Calculated properties

At the r2SCAN (our DFT code, on a learned potential's structure, cutoff ev: 550, lead ang: 30, mesh ang: 40, transmission mesh ang: 220) level, the Ru (10-12) grain boundary with O at interstitial site 1 shows a resistance-area product of 0.717 fΩ m².

According to LDA (CP2K, on a learned potential's structure, grid ry: 600, mesh ang: 28, transmission mesh ang: 130), the Σ13(510) GB of Cu (V_Cu at the loosely packed site, S_Cu at the tightly packed site) has a resistance-area product of 0.482 fΩ m².